First-principles data

At the r2SCAN+rVV10 level, Cd5TeSe4 in Imm2 shows an energy cost of selenium loss to the elemental solid of 1.44 eV per Se atom.
At the r2SCAN+rVV10 level, NaInSe2 in R-3m shows an energy cost of selenium loss to the elemental solid of 1.29 eV per Se atom.
According to r2SCAN+rVV10, LaAsSe in Pnma (remark: the crystal is unstable) has an energy cost of selenium loss to the elemental solid of 1.73 eV per Se atom.